In-Ga-Zn oxide (amorphous, 1:4:1 metal atomic ratio), In atom (bonded to 5 O; 3.35 Å from the defect) at an O vacancy (charge 0; the missing O was bonded to 2 Ga and 1 Zn; nearest metals Ga at 1.6 Å, Zn at 1.7 Å, Ga at 2.2 Å, Ga at 2.6 Å and In at 3.3 Å)
functional: r2SCAN
remark: not checked against measurements; a learned potential made the glass; with the core hole its sign may differ
ΔE<sub>B</sub>(In 1s, initial state) with respect to the pristine-film In average: 0.27 eV
change in the atom's initial-state In 1s binding energy on introducing the defect: 0.09 eV

monoclinic HfO2 (P21/c), Sn on Hf's site next to Ta on Hf's site, charge 0, spin 1/2, about C1 symmetry, nucleus: O with 3 Hf at 2.14 to 2.21 Å and 1 Sn at 2.21 Å, 2.21 Å from the atom with the most spin
functional: DD-PBE0 on HSE06 geometries
remark: this charge is never the stable one
Fermi contact hyperfine coupling a<sub>iso</sub> of ¹⁷O: -83.2 MHz
anisotropic ¹⁷O hyperfine coupling constant b (A∥ = a + 2b): -10.7 MHz
e²qQ/h for ¹⁷O: -1.45 MHz
net unpaired spin inside the atomic Voronoi polyhedron: 0.077 electrons

clean AlAs(110) slab, band of the C-C stretch of CH3 bonded to C (mixed with the rock of CH3 bonded to C; the higher in wavenumber of 2 such; 2 modes per cell) at the reacting site after the step AsH2C(CH3)3(g) → AsHC(CH3)3* + H* (at two bonded surface atoms (bare Al and bare As)), supercell cross-section 1.4 nm²
functional: rev-vdW-DF2
remark: not checked against measurements; the product may have lower forms
infrared intensity I<sub>⊥</sub> (per cell, field perpendicular to the surface plane): 0.6 km/mol

wurtzite aluminum nitride (P6<sub>3</sub>mc, #186), defect pair of carbon substituting for nitrogen and hafnium substituting for aluminum, charge -1, spin 1/2, about Cs symmetry, nucleus: Al with 1 C at 1.90 Å and 3 N at 1.90 to 1.91 Å, 3.22 Å from the atom with the most spin
functional: DD-PBE0 on HSE06 geometries
²⁷Al nuclear quadrupole coupling constant (NQCC): -7.27 MHz
net unpaired spin inside the atomic Voronoi polyhedron: 0.006 electrons